Calculated properties

formula  space group  theory  result
sodium beryllium indium fluoride NaBe2In3F8  P-3m1  r2SCAN  electron density-of-states effective mass 1.2 mₑ; effective density of states at the conduction band edge at room temperature 3.3e+19 per cm³; spacing of the two lowest CBs 0.96 eV; mh 3.3 mₑ; m*_DOS,h 11 mₑ; effective valence band density of states (300 K) 8.9e+20 per cm³
zinc aluminum sulfide  I-42m  r2SCAN  electron density-of-states effective mass 0.94 mₑ; effective density of states at the conduction band edge at room temperature 2.3e+19 per cm³; spacing of the two lowest CBs 0.00 eV; mh 1.1 mₑ; m*_DOS,h 6.8 mₑ; effective valence band density of states (300 K) 4.5e+20 per cm³
BaAu2GeTe2S2  C2  r2SCAN+rVV10  electron density-of-states effective mass 0.87 mₑ; effective density of states at the conduction band edge at room temperature 2e+19 per cm³; spacing of the two lowest CBs 1.54 eV; mh 0.90 mₑ; m*_DOS,h 1.5 mₑ; effective valence band density of states (300 K) 4.7e+19 per cm³
Cs2MgPu2Se6  C2/m  r2SCAN+rVV10  electron density-of-states effective mass 11 mₑ; effective density of states at the conduction band edge at room temperature 9.1e+20 per cm³; energy separation to the next conduction band of the same spin 0.00 eV; energy of the opposite-spin conduction band minimum above the CBM 1.40 eV; mh 3.2 mₑ; m*_DOS,h 2.4 mₑ
Sr2Zn(SeO3)3  P-1  r2SCAN  electron density-of-states effective mass 5.2 mₑ; effective density of states at the conduction band edge at room temperature 3e+20 per cm³; spacing of the two lowest CBs 0.11 eV; mh 6.9 mₑ; m*_DOS,h 7.1 mₑ; effective valence band density of states (300 K) 4.8e+20 per cm³
C9H18ClN  P21  r2SCAN+rVV10  electron density-of-states effective mass 1.4 mₑ; effective density of states at the conduction band edge at room temperature 4.4e+19 per cm³; spacing of the two lowest CBs 0.46 eV; mh 39 mₑ; m*_DOS,h 19 mₑ; effective valence band density of states (300 K) 2.1e+21 per cm³
C12H16N2O  P-1  r2SCAN+rVV10  electron density-of-states effective mass 7.7 mₑ; effective density of states at the conduction band edge at room temperature 5.4e+20 per cm³; spacing of the two lowest CBs 0.00 eV; mh 8.5 mₑ; m*_DOS,h 7.0 mₑ; effective valence band density of states (300 K) 4.6e+20 per cm³
Cs2MgGeBr6  Fm-3m  r2SCAN+rVV10  electron density-of-states effective mass 0.86 mₑ; effective density of states at the conduction band edge at room temperature 2e+19 per cm³; spacing of the two lowest CBs 1.68 eV; mh 1.3 mₑ; m*_DOS,h 5.8 mₑ; effective valence band density of states (300 K) 3.5e+20 per cm³